Relaxed structures from a DFT study of NiAl3 (Pnma); cementite-type structure, axes c < a < b, in shear on (010) along [001]

They can include metastable forms, forms that only their symmetry keeps from distorting, and reference structures, such as a clean host or a free molecule. Many lattices were held, and may come from another functional.

The crystal (NiAl3), relaxed in r2SCAN with its shear strain held at 1.4% and its other strains free:
{"group": "P2_1/c", "cell": {"a": 4.757, "b": 6.578, "c": 8.66, "beta": 122.51}, "sites": [["Al", "4e", 0.079, 0.1703, 0.9438], ["Al", "4e", 0.3097, 0.6712, 0.9429], ["Al", "4e", 0.3326, 0.0095, 0.7487], ["Ni", "4e", 0.1941, 0.1297, 0.2501]]}

The crystal (NiAl3), relaxed in r2SCAN with its shear strain held at 3.5% and its other strains free:
{"group": "P2_1/c", "cell": {"a": 4.752, "b": 6.583, "c": 8.579, "beta": 121.61}, "sites": [["Al", "4e", 0.0797, 0.1697, 0.944], ["Al", "4e", 0.3112, 0.672, 0.9421], ["Al", "4e", 0.3303, 0.0098, 0.7464], ["Ni", "4e", 0.194, 0.1296, 0.2501]]}

The crystal (NiAl3), relaxed in r2SCAN with its shear strain held at 7% and its other strains free:
{"group": "P2_1/c", "cell": {"a": 4.736, "b": 6.6, "c": 8.458, "beta": 119.97}, "sites": [["Al", "4e", 0.1739, 0.511, 0.7578], ["Al", "4e", 0.1849, 0.1738, 0.5598], ["Al", "4e", 0.4207, 0.6691, 0.5559], ["Ni", "4e", 0.3067, 0.6289, 0.2499]]}

The crystal (NiAl3), relaxed in r2SCAN with its shear strain held at 10.5% and its other strains free:
{"group": "P2_1/c", "cell": {"a": 4.703, "b": 6.627, "c": 8.358, "beta": 118.1}, "sites": [["Al", "4e", 0.0765, 0.1685, 0.9437], ["Al", "4e", 0.3201, 0.0123, 0.7368], ["Al", "4e", 0.321, 0.6759, 0.9376], ["Ni", "4e", 0.1922, 0.1279, 0.2499]]}

The crystal (NiAl3), relaxed in r2SCAN with its shear strain held at 14% and its other strains free:
{"group": "P2_1/c", "cell": {"a": 4.662, "b": 6.664, "c": 8.275, "beta": 116.09}, "sites": [["Al", "4e", 0.1717, 0.178, 0.5656], ["Al", "4e", 0.1893, 0.5129, 0.7698], ["Al", "4e", 0.4286, 0.6683, 0.5574], ["Ni", "4e", 0.3081, 0.627, 0.2508]]}

The crystal (NiAl3), relaxed in r2SCAN with its shear strain held at 17.5% and its other strains free:
{"group": "P2_1/c", "cell": {"a": 4.618, "b": 6.705, "c": 8.212, "beta": 114.0}, "sites": [["Al", "4e", 0.0649, 0.1679, 0.9406], ["Al", "4e", 0.2963, 0.0119, 0.7216], ["Al", "4e", 0.3361, 0.6804, 0.9304], ["Ni", "4e", 0.1951, 0.1272, 0.2484]]}

The crystal (NiAl3), relaxed in r2SCAN with its shear strain held at 21% and its other strains free:
{"group": "P2_1/c", "cell": {"a": 4.57, "b": 6.753, "c": 8.155, "beta": 111.86}, "sites": [["Al", "4e", 0.058, 0.1665, 0.938], ["Al", "4e", 0.2733, 0.0097, 0.7091], ["Al", "4e", 0.3448, 0.6842, 0.9252], ["Ni", "4e", 0.2054, 0.1286, 0.2474]]}

The crystal (NiAl3), relaxed in r2SCAN with its shear strain held at 15.75% and its other strains free:
{"group": "P2_1/c", "cell": {"a": 4.64, "b": 6.686, "c": 8.243, "beta": 115.05}, "sites": [["Al", "4e", 0.0682, 0.1681, 0.9417], ["Al", "4e", 0.3038, 0.0126, 0.726], ["Al", "4e", 0.3323, 0.6792, 0.9324], ["Ni", "4e", 0.1931, 0.1271, 0.2488]]}

The crystal (NiAl3), relaxed in PBEsol with its shear strain held at 1.4% and its other strains free:
{"group": "P2_1/c", "cell": {"a": 4.776, "b": 6.574, "c": 8.689, "beta": 122.53}, "sites": [["Al", "4e", 0.1657, 0.5093, 0.7509], ["Al", "4e", 0.1903, 0.1715, 0.5562], ["Al", "4e", 0.42, 0.671, 0.5556], ["Ni", "4e", 0.3073, 0.6294, 0.2501]]}

The crystal (NiAl3), relaxed in PBEsol with its shear strain held at 3.5% and its other strains free:
{"group": "P2_1/c", "cell": {"a": 4.773, "b": 6.58, "c": 8.61, "beta": 121.64}, "sites": [["Al", "4e", 0.1672, 0.5097, 0.7525], ["Al", "4e", 0.1891, 0.1722, 0.5568], ["Al", "4e", 0.4193, 0.6705, 0.5554], ["Ni", "4e", 0.3073, 0.6292, 0.25]]}

The crystal (NiAl3), relaxed in PBEsol with its shear strain held at 7% and its other strains free:
{"group": "P2_1/c", "cell": {"a": 4.761, "b": 6.594, "c": 8.485, "beta": 120.04}, "sites": [["Al", "4e", 0.17, 0.511, 0.7556], ["Al", "4e", 0.186, 0.1738, 0.5584], ["Al", "4e", 0.4198, 0.67, 0.5554], ["Ni", "4e", 0.3075, 0.6284, 0.2499]]}

The crystal (NiAl3), relaxed in PBEsol with its shear strain held at 10.5% and its other strains free:
{"group": "P2_1/c", "cell": {"a": 4.729, "b": 6.618, "c": 8.386, "beta": 118.18}, "sites": [["Al", "4e", 0.0766, 0.1699, 0.944], ["Al", "4e", 0.3199, 0.6755, 0.9396], ["Al", "4e", 0.327, 0.0127, 0.741], ["Ni", "4e", 0.1906, 0.1274, 0.2496]]}

The crystal (NiAl3), relaxed in PBEsol with its shear strain held at 14% and its other strains free:
{"group": "P2_1/c", "cell": {"a": 4.693, "b": 6.647, "c": 8.306, "beta": 116.21}, "sites": [["Al", "4e", 0.0719, 0.1699, 0.9432], ["Al", "4e", 0.3231, 0.014, 0.7377], ["Al", "4e", 0.3265, 0.6771, 0.9373], ["Ni", "4e", 0.1881, 0.126, 0.2489]]}

The crystal (NiAl3), relaxed in PBEsol with its shear strain held at 15.75% and its other strains free:
{"group": "P2_1/c", "cell": {"a": 4.674, "b": 6.663, "c": 8.269, "beta": 115.2}, "sites": [["Al", "4e", 0.069, 0.17, 0.9427], ["Al", "4e", 0.3197, 0.014, 0.7355], ["Al", "4e", 0.3304, 0.6778, 0.9361], ["Ni", "4e", 0.1877, 0.1256, 0.2486]]}

The crystal (NiAl3), relaxed in PBEsol with its shear strain held at 21% and its other strains free:
{"group": "P2_1/c", "cell": {"a": 4.623, "b": 6.719, "c": 8.178, "beta": 112.16}, "sites": [["Al", "4e", 0.1558, 0.1802, 0.5677], ["Al", "4e", 0.1955, 0.5129, 0.7721], ["Al", "4e", 0.4444, 0.6705, 0.5604], ["Ni", "4e", 0.3087, 0.6252, 0.2526]]}

The crystal (NiAl3), relaxed in PBEsol with its shear strain held at 17.5% and its other strains free:
{"group": "P2_1/c", "cell": {"a": 4.657, "b": 6.68, "c": 8.237, "beta": 114.19}, "sites": [["Al", "4e", 0.1656, 0.1786, 0.5652], ["Al", "4e", 0.1842, 0.5139, 0.7668], ["Al", "4e", 0.4347, 0.6702, 0.5581], ["Ni", "4e", 0.3122, 0.6253, 0.2518]]}

The crystal (NiAl3), relaxed in RPBE with its shear strain held at 1.4% and its other strains free:
{"group": "P2_1/c", "cell": {"a": 4.844, "b": 6.664, "c": 8.827, "beta": 122.48}, "sites": [["Al", "4e", 0.1671, 0.507, 0.7509], ["Al", "4e", 0.1901, 0.1716, 0.5554], ["Al", "4e", 0.4185, 0.671, 0.5548], ["Ni", "4e", 0.3077, 0.6298, 0.2501]]}

The crystal (NiAl3), relaxed in RPBE with its shear strain held at 3.5% and its other strains free:
{"group": "P2_1/c", "cell": {"a": 4.841, "b": 6.67, "c": 8.744, "beta": 121.59}, "sites": [["Al", "4e", 0.1688, 0.5076, 0.7528], ["Al", "4e", 0.1888, 0.1724, 0.5561], ["Al", "4e", 0.4181, 0.6706, 0.5547], ["Ni", "4e", 0.3077, 0.6295, 0.25]]}

The crystal (NiAl3), relaxed in RPBE with its shear strain held at 7% and its other strains free:
{"group": "P2_1/c", "cell": {"a": 4.828, "b": 6.69, "c": 8.618, "beta": 119.98}, "sites": [["Al", "4e", 0.0806, 0.1703, 0.9451], ["Al", "4e", 0.3148, 0.6739, 0.9421], ["Al", "4e", 0.3285, 0.0093, 0.7441], ["Ni", "4e", 0.1918, 0.1286, 0.25]]}

The crystal (NiAl3), relaxed in RPBE with its shear strain held at 10.5% and its other strains free:
{"group": "P2_1/c", "cell": {"a": 4.794, "b": 6.716, "c": 8.516, "beta": 118.11}, "sites": [["Al", "4e", 0.0765, 0.1701, 0.9444], ["Al", "4e", 0.3214, 0.6758, 0.94], ["Al", "4e", 0.325, 0.0113, 0.7403], ["Ni", "4e", 0.1898, 0.1274, 0.2495]]}

The crystal (NiAl3), relaxed in RPBE with its shear strain held at 14% and its other strains free:
{"group": "P2_1/c", "cell": {"a": 4.756, "b": 6.747, "c": 8.433, "beta": 116.13}, "sites": [["Al", "4e", 0.1718, 0.1777, 0.5626], ["Al", "4e", 0.1797, 0.5128, 0.7639], ["Al", "4e", 0.4282, 0.6699, 0.5565], ["Ni", "4e", 0.312, 0.6261, 0.251]]}

The crystal (NiAl3), relaxed in RPBE with its shear strain held at 21% and its other strains free:
{"group": "P2_1/c", "cell": {"a": 4.681, "b": 6.826, "c": 8.306, "beta": 112.04}, "sites": [["Al", "4e", 0.0535, 0.1704, 0.9389], ["Al", "4e", 0.2991, 0.0118, 0.7251], ["Al", "4e", 0.3467, 0.681, 0.9317], ["Ni", "4e", 0.1935, 0.1259, 0.2472]]}

The crystal (NiAl3), relaxed in RPBE with its shear strain held at 19.25% and its other strains free:
{"group": "P2_1/c", "cell": {"a": 4.699, "b": 6.805, "c": 8.336, "beta": 113.07}, "sites": [["Al", "4e", 0.1587, 0.1801, 0.5668], ["Al", "4e", 0.1929, 0.5126, 0.7715], ["Al", "4e", 0.4408, 0.6703, 0.5595], ["Ni", "4e", 0.3108, 0.6253, 0.2523]]}

The crystal (NiAl3), relaxed in RPBE with its shear strain held at 17.5% and its other strains free:
{"group": "P2_1/c", "cell": {"a": 4.718, "b": 6.784, "c": 8.364, "beta": 114.1}, "sites": [["Al", "4e", 0.163, 0.1794, 0.5653], ["Al", "4e", 0.1876, 0.5131, 0.7687], ["Al", "4e", 0.4363, 0.6703, 0.5584], ["Ni", "4e", 0.312, 0.6253, 0.2518]]}
